DFT (r2SCAN) gives Ti3Mo2Co (#123) a unit cell dimension a of 3.099 angstrom, a c of 9.325 angstrom, a density of 7.314 g/cc, an average nearest-neighbor distance ⟨d_NN⟩ of 2.675 angstrom and a minimum nearest-neighbour distance of 2.641 angstrom.

hybrid DFT (HSE06) gives the Ta2S3(110) surface (#11) (8.6 Å thick) (remark: doubtful: this k-mesh is coarse for a metal) an E_vac − E_CBM of 2.87 eV.

DFT (PBEsol) predicts that selenium-site bromine in Ag2InGaSe2Te2 (#5) (1 in every 8 substituted) has a ΔE_sub of 0.47 eV.

MACE-MPA-0+D3(BJ) (machine-learned potential) predicts that a neutral vacancy on the indium sublattice (site 6 of 8) in In8Te4Se3S (#6) (supercell size: 32 atoms, reference: pure elements) has a defect formation enthalpy ΔH_f of 2.26 eV.

DFT (r2SCAN) predicts that In4PSb3 (#8) has a mean density of states in a window of roughly ±0.4 eV centred on E_F of 0.054 states/eV per atom.

DFT (PBEsol) predicts that a (001) film of Ba4PtP (about 10 Å thick (on the ordered crystal's own axes), with Rh for the outermost Pt) has an average nearest-neighbor distance ⟨d_NN⟩ of 2.967 angstrom, a distance between the outermost atomic planes of 6.667 angstrom and a distance from a substituent to the closest unsubstituted atom of the slab of 2.794 angstrom.

r2SCAN+D3(BJ) predicts that a neutral vacancy on the tin sublattice (site 1 of 3) in Sn3GeO8 (#8) (cell size N_atoms = 36) has a M_tot per cell of 4 Bohr magnetons and a maximum local spin moment of 0.843 Bohr magnetons.

B1WC gives silver-site bismuth (site 1 of 2) in silver thioarsenate (#31) (1 in every 12 substituted) a calculated largest energy gap near the Fermi level of 1.838 eV and a calculated electronic gap between occupied and empty levels of 1.838 eV.

DFT (PBEsol) predicts that In3Al2N4As (#160) has a formation enthalpy of -0.28 eV/atom.

hybrid DFT (HSE06) predicts that the (100) surface of ThP2S6 (P42/m) (13.9 Å film) (remark: doubtful: it includes the strain energy of another functional's geometry) has a surface formation energy of 0.32 J m⁻².

hybrid DFT (HSE06) gives a neutral interstitial hydrogen atom in HfSnO4 (#65) (supercell size: 48 atoms, reference: pure elements) (remark: doubtful: it includes the strain energy of another functional's geometry) a defect formation enthalpy ΔH_f of 1.80 eV.

DFT (r2SCAN) predicts that palladium-site copper (5-fold site) in LaPd2Al4Si (#129) (1 in every 8 substituted) has a unit cell dimension a of 5.982 angstrom, a c of 8.227 angstrom, an average nearest-neighbor distance at the 5-coordinate dopant site of 2.499 angstrom and a change in average atomic volume of -0.565 %.

HSE12s gives the PdAu4Ag3(100) surface (#139) (4.0 Å thick) a calculated bandgap energy of 0.00 eV.

hybrid DFT (HSE06) gives Ti2Se (#12) a mean density of states in a window of roughly ±0.4 eV centred on E_F of 0.527 states/eV per atom.

DFT (r2SCAN) predicts that oxygen-site fluorine (4-fold site) in RbFeS2O8 (#147) (1 in every 24 substituted) (remark: not the ground state) has a ΔE_sub of -0.21 eV.

DFT (r2SCAN) gives a neutral strontium antisite on the potassium site (site 1 of 2) in K2SrSnCl6 (#146) (cell size N_atoms = 30) an average nearest-neighbor outward relaxation at the defect site of -0.275 angstrom and a maximum host-atom displacement of 1.000 angstrom.

DFT (PBEsol) gives Au5Ag4In2 (Pbam) a mean density of states in a window of roughly ±0.4 eV centred on E_F of 0.291 states/eV per atom.

DFT-LDA gives a 2D sheet of In2SeS (remark: doubtful: it includes the strain energy of another functional's geometry) a formation enthalpy of -0.49 eV/atom.

hybrid DFT (HSE06) predicts that the SrIrSi(001) surface (#198) (9.7 Å thick) has a calculated bandgap energy of 0.00 eV.

r2SCAN+rVV10 gives LiBa5Nb4O15 (#166) a mean density of states in a window of roughly ±0.4 eV centred on E_F of 0.149 states/eV per atom.

DFT (PBEsol) gives a neutral vacancy on the arsenic sublattice (site 2 of 2) in InGa7P6As2 (#8) (cell size N_atoms = 32) a calculated electronic gap between occupied and empty levels of 0.000 eV.

DFT (PBEsol) gives the Sn5SSe4(001) surface (#139) (14.8 Å thick) a surface formation energy of 0.27 J m⁻².

DFT (PBEsol) gives a neutral vacancy on the fluorine sublattice in a sheet of ZrP2O6F2 (cell size N_atoms = 33) (remark: doubtful) an ionisation energy of 6.35 eV.

DFT (PBEsol) predicts that Hf2PdCu2 (#127) (remark: without LO-TO splitting) has an ω_max(Γ) of 273 cm⁻¹.